Calculated properties

Compound, Symmetry, System, Theory, Remark, Result
"rearranged fluorinated m-HfO2(-111) with surface F, after HF adsorption to a coverage of 6.1 nm⁻²", -, "removal of one surface atom as H2O(g), 1.31 nm² slab cell", r²SCAN+rVV10, "not checked against measurements; a rebuilt layer, which a real surface needn't reach; an upper bound", "removal energy at the easiest site found, with any ligands taken from the surface 1.32 eV"
a bilayer of BiTeI (Te-Bi-I from the bottom) in AbC AcB stacking, -, "sites lettered from the bottom, anions in capitals", LDA, not checked against measurements, interlayer gap Δz between the interfacial atomic planes 3.053 Å; dipole potential step (upper vacuum relative to lower vacuum) -624.7 mV; interlayer shear mode of rigid layers 12.5 cm^-1; rigid-layer LBM frequency 24.5 cm^-1
α-quartz SiO2(10-10) with 7.6 vicinal silanols per nm², -, "band of the antisymmetric C-H stretch of CH3 bonded to Si (6 modes per cell) at the reacting site after the step O-H* + SiMe3(NMe2) → O-SiMe3* + HNMe2, 1.3 nm² cell", HSE06-D3(BJ), the product may have lower forms, average interatomic distance in the bonds that stretch 1.093 Å
"aqueous conversion of [Sb(C2H3O2)2(OH)(H2O)] (seesaw, singlet, ligand bound by 2 carboxyl O) to [Sb(C2H3O2)2(OH)] (square pyramidal, singlet, ligand bound by 4 carboxyl O)", -, "balanced by liquid water; ligand, in any protonation state: acetate", ωB97M-V/SMD//B3LYP-D4 with 12 explicit outer waters and a learned potential's vibrations, not checked against measurements; unsure by about 10 kJ/mol, standard-state Gibbs free energy change (25 °C) 2.0 kJ mol⁻¹
amorphous In-Zn-O with In:Zn = 1:2, -, "O atom (bonded to 2 In and 2 Zn; 2.88 Å from the defect) at an O vacancy (charge 0; the missing O was bonded to 2 In and 2 Zn; nearest metals In at 1.7 Å, Zn at 2.1 Å, Zn at 2.4 Å, In at 2.6 Å and Zn at 3.2 Å)", r²SCAN, such values missed their lab check; a learned potential made the glass; it may ionize in a larger cell, oxygen-17 quadrupolar coupling C_Q 0.66 MHz; asymmetry η_Q of the quadrupole coupling tensor 0.77
a single Rh adatom on bare monoclinic ZrO2(-111), -, unreacted with the surface, rev-vdW-DF2, the same calculation in r2SCAN+rVV10 missed its lab check; rests on an intact structure that is metastable against reacting with the surface, E_b = E_slab + E_atom − E_slab+atom 2.93 eV
gaseous BH2(NiPr2), -, name: (diisopropylamino)borane, ωB97X-D3(BJ), -, Hirshfeld atomic charge of B 0.09 e; charge from Hirshfeld population analysis on each terminal H bound to the central B -0.07 e; HPA charge on N(iPr)₂ 0.06 e
bare ruthenium (0001) substrate, -, "band of the umbrella of CH3 bonded to N (one mode per cell) at the reacting site after the step NMe2* → NMe* + CH3* (earlier: NMe2 is adsorbed alone), 1.0 nm² per periodic cell", PBEsol, not checked against measurements; the product may have lower forms, absolute IR intensity A per cell (E-field perpendicular to the surface) 5.0 km/mol
"mixed OH- and H-terminated Ge(100)-(2×1), one of each on every dimer, OH all on one side of the dimer row", -, "reaction O-H* + Si2Cl6 → O-Si(SiCl3)Cl2* + HCl (first ligand exchange; SiCl3 = trichlorosilyl), in-plane supercell area 1.28 nm²", transition-state theory on ωB97M-V//r²SCAN+rVV10 with a CCSD(T) cluster correction, r2SCAN+rVV10 missed its lab check on barriers; a barrierless path may exist; a lower path may exist, "base-10 logarithm of the rate constant (s⁻¹) at 400 °C, with the adsorbed state as the initial state 9.3"
InGaZnO4, P2/m, "Sn on In's site next to interstitial O, with its cations ordered, on the In site with 6 O neighbours at a mean 2.19 Å, net spin 1 μB at charge 0 and 0 μB at charge -1", DD-r²SCAN, one charge is never the lowest (negative U); it has rearranged away from the named sites; the pair isn't bound at some charges; such values missed their lab check, "E_abs for electron photoemission to the conduction band from q = -1 (vertical) 2.41 eV; E_em^vert (h⁺ capture, initial q = -1) 1.68 eV"
wurtzite GaN, -, "As(N)-V(N) complex, overall spin moment 0 μB when the defect charge is +1, 1 μB when it is 0, metastable arrangement when it is +1", r²SCAN, such values missed their lab check, "lattice relaxation energy in charge state +1, starting from the relaxed structure of charge state 0 0.70 eV; Huang–Rhys factor in charge state +1, starting from the geometry of charge state 0 27; effective phonon energy ħΩ in charge state +1, along the +1/0 configuration coordinate 22 meV; lattice relaxation energy in charge state 0, starting from the relaxed structure of charge state +1 0.67 eV; Huang–Rhys factor in charge state 0, starting from the geometry of charge state +1 24; effective phonon energy ħΩ in charge state 0, along the +1/0 configuration coordinate 23 meV"
the reaction CH2OH* → CH2* + OH* on Si-terminated ZrSi2(021) (axes c < a < b), -, -, rev-vdW-DF2, -, "d_TS(C-O), breaking bond 2.13 Å; modulus of the imaginary harmonic frequency of the transition structure on a rigid slab 291 cm^-1; net Bader charge of the adsorbate at the transition state -1.15 e; ΔE_ZPE‡ for the forward reaction -0.12 eV"
a-In–Ga–Zn–O with cation ratio In:Ga:Zn = 3:1:1, -, "In atom (neighbours O at 2.07, 2.08, 2.09 and 2.33 Å; nearest metal Ga at 2.94 Å; 2.96 Å from the defect) at an O vacancy holding one H (charge 0; as H on metal; the missing O was bonded to 1 In and 3 Zn; nearest metals Zn at 2.0 Å, Zn at 2.0 Å, In at 2.2 Å, Zn at 2.8 Å and In at 3.0 Å)", HSE06 on r²SCAN geometries, a learned potential made the glass; it may ionize in a larger cell; this form is never the stable one in HSE06, s-projected atomic spin population (PAW sphere) 0.080 electrons; n_p↑ − n_p↓ within the atomic PAW sphere 0.036 electrons; d spin density integrated over the atom's PAW sphere 0.007 electrons
Mg1 O1, Fm-3m, "vanadium at the magnesium position, charge 0, spin 3/2, about Oh symmetry, nucleus: V with 6 O at 2.14 Å, part of the defect and with the most spin", HSE06, "transition-metal guests' couplings missed their lab check; the orbital term is left out, and may be large", A(⁵¹V) principal value (smallest in magnitude) -131 MHz; intermediate-magnitude principal value of the ⁵¹V hyperfine tensor -131 MHz; A(⁵¹V) principal value (largest in magnitude) -131 MHz; core-polarization contribution to the isotropic ⁵¹V hyperfine coupling constant -225 MHz
wurtzite-structure GaN containing 12.5 at.% strontium and 12.5 at.% hafnium relative to total cations, -, "fully relaxed, single Ga36Sr6Hf6N48 SQS", r²SCAN+rVV10, -, mean bond length at Sr sites 2.405 Å
Pt(PF3)3 adsorbed on the Pt(111) surface, -, -, rev-vdW-DF2, "this method missed its lab check; some starts fell apart, so it may be short-lived", "formation energy referenced to solid Pt and gas-phase HF, PH3 and H2 -7.32 eV"
bare Rh(111) slab, -, "surface Rh atom (bonded to 9 Rh, and to N of the adsorbate; 0.1 Å above the adsorbate-free surface's top heavy atom) beside intact adsorbed HNEtMe, coverage 1.01 × 10¹⁴ cm⁻²", r²SCAN on r²SCAN+rVV10 geometries, -, "ground-state partial charge on Rh from Bader analysis 0.11 e; Bader atomic charge q(Rh) in the core-hole final state, hole charge counted -0.02 e"
β-Ga2O3, -, "Be(Ga)-Si(Ga) complex, charge +1, spin 1/2, on the Ga site with 4 O at a mean 1.84 Å and the Ga site with 4 O at a mean 1.84 Å, about Cs symmetry, nucleus: Ga with 6 O at 1.92 to 2.08 Å, 4.2 Å from the atom with the most spin, mean of 2 alike", r²SCAN on HSE06 geometries, the isotropic part lacks core polarization; in a test radical the isotropic part was over 25% off the all-electron value, "⁶⁹Ga isotropic hyperfine coupling -6.27 MHz; b(⁶⁹Ga) (axial hf term, A∥ = a + 2b) 0.20 MHz"
"CoCp(CO)2 adsorbed on Si0.5Ge0.5(100), with OH on each dimer's Si and H on its Ge, on alternate sides of the row", -, "coverage 0.82 × 10¹⁴ cm⁻², molecular state", r²SCAN+rVV10, one random arrangement of the alloy, "d_min(H···O) for O-H···O hydrogen bonds donated by the surface 2.05 Å; largest Δd(Co-C) on adsorption 0.030 Å; largest C-C bond length change, adsorbed minus free molecule -0.021 Å"
*CH3N → *CH3 + *N on the Al/Ru-terminated RuAl(110) facet, -, -, RPBE//rev-vdW-DF2, -, forward activation barrier from the adsorbed reactant 1.52 eV
a-In–Ga–Zn–O with cation ratio In:Ga:Zn = 5:1:6, -, "O atom (neighbours Zn at 2.05 Å (which has 4 O), In at 2.15 Å (6 O), In at 2.20 Å (5 O), In at 2.31 Å (5 O); 3.27 Å from the defect) at an O vacancy holding one H (charge 0; as H on metal; the missing O was bonded to 1 In, 1 Ga and 2 Zn; nearest metals Ga at 1.6 Å, In at 2.0 Å, Zn at 2.6 Å, Zn at 2.7 Å and Zn at 2.7 Å)", HSE06 on r²SCAN geometries, not checked against measurements; a learned potential made the glass; it may ionize in a larger cell; this form is never the stable one in HSE06, ¹⁷O isotropic hyperfine coupling constant -59.7 MHz; smallest-magnitude ¹⁷O A-tensor principal component -49.4 MHz; ¹⁷O hyperfine tensor eigenvalue of second-largest magnitude -49.6 MHz; ¹⁷O hyperfine tensor eigenvalue of greatest magnitude -80.1 MHz
"Si(111), with one Cl on each top Si atom, then modified (Cl replaced by F: 2.6 per nm²)", -, "recoil ejection of F from the surface, kick along the outward normal to the F atom, which has 1 F-Si bond to the surface and lies 0.45 Å below the highest atom, 1.15 nm² cell at 0 K, one trajectory after a recoil of 6.708 eV", r²SCAN molecular dynamics, -, potential energy change ΔV at 6.86 fs along the trajectory 1.73 eV; potential energy change ΔV at 15.3 fs along the trajectory 3.46 eV; potential energy change ΔV at 24.26 fs along the trajectory 4.50 eV; potential energy change ΔV at 38.11 fs along the trajectory 5.33 eV; potential energy change ΔV at 55.44 fs along the trajectory 5.76 eV
H in place of one Co atom 3.0 Å below the Co/Si-terminated CoSi(100) surface, -, "H sits at the side of the vacancy, whose formation is included", rev-vdW-DF2, this method missed its lab check on pure metals, "seg. energy (ref. like site at depth 4.3 Å, negative favors this site) -0.14 eV"
amorphous In-Ga-Zn oxide (In:Ga:Zn = 3:2:1), -, "O atom (bonded to 2 In and 2 Ga; 2.44 Å from the defect) at an O vacancy holding two H (charge 0; as two H on metals; the missing O was bonded to 1 In and 2 Ga; nearest metals Ga at 2.1 Å, In at 2.1 Å, Ga at 2.4 Å, Ga at 3.2 Å and In at 3.7 Å)", r²SCAN, not checked against measurements; a learned potential made the glass; with the core hole its sign may differ, "ΔE_B(O 1s, initial state) with respect to the pristine-film O average 0.08 eV; O 1s BE shift (initial state only, same atom, defective minus pristine) -0.16 eV"
gaseous SbH2(SMe), -, name: dihydrido(methanethiolato)antimony, binary-encounter-Bethe (BEB) theory on G0W0 levels//ωB97X-D3(BJ), not checked against measurements, ⟨σ_ion v⟩ for Maxwellian electrons at kT_e = 2 eV 6.3e-16 m³/s; ⟨σ_ion v⟩ for Maxwellian electrons at kT_e = 3 eV 4.4e-15 m³/s; ⟨σ_ion v⟩ for Maxwellian electrons at kT_e = 5 eV 2.5e-14 m³/s; ⟨σ_ion v⟩ for Maxwellian electrons at kT_e = 10 eV 1.1e-13 m³/s
"hydroxylated α-Al2O3(1-102), with 4.1 terminal OH and 4.1 bridging OH per nm², after adsorbing 4.9 HCl per nm²", -, "removal of one surface atom as H2O(g), 1.22 nm² slab cell", rev-vdW-DF2//r²SCAN+rVV10, not checked against measurements; an upper bound; the starting surface has a lower form, "removal energy at the easiest site found, with any ligands taken from the surface 1.06 eV"
fcc Ir Σ3(112)[1-10] symmetrical tilt grain boundary with Ge solute, -, "Ir substitutional site, 0.5 Å off the boundary plane, 1 solute/0.72 nm²", r²SCAN, this method missed its lab check, segregation energy relative to a substitutional site in bulk Ir (negative = favorable segregation) -0.58 eV
zinc blende InP, -, "Mg(In)-Si(In) complex, charge 0, Cs symmetry, local vibrational mode: the 9th highest of 12 found about its light atoms, in a phonon gap", r²SCAN, "its lab check passed, but had no case like this; further local modes may be missing", change in harmonic wavenumber when the defect's silicon-28 atom is replaced by silicon-30 -1.5 cm^-1; ²⁴Mg → ²⁶Mg isotope shift of the harmonic frequency (defect Mg atom substituted) -0.5 cm^-1
N2 O1 Si2, Cmc21, "point defect Cr(Si), charge -2, spin 2, about C1 symmetry, nucleus: Si with 1 O at 1.65 Å and 3 N at 1.65 to 1.76 Å, 3.22 Å from the atom with the most spin", DD-PBE0 on HSE06 geometries, -, spin density integrated over the atom's Voronoi cell 0.009 electrons
bare Al(111) slab, -, "C atom (in CO; bonded to O, and to Al of the surface) of the adsorbed product of the step CoCp(CO)2 → Co(C5H5)(CO)* + CO*, coverage 0.91 × 10¹⁴ cm⁻²", RPBE ΔSCF on r²SCAN+rVV10 geometries, not checked against measurements; the product may have lower forms, C 1s binding energy shift vs. C bound to O and Co in gaseous CpCo(CO)2 (adsorbate-free surface's work function added) -3.04 eV